According to r2SCAN meta-GGA, fergusonite lanthanum niobate (space group C2/c, monoclinic) (+0.8% [001] uniaxial strain) has a maximum distance from Nb to its first-shell neighbors of 1.897 Å and an average transverse strain of -0.171 %.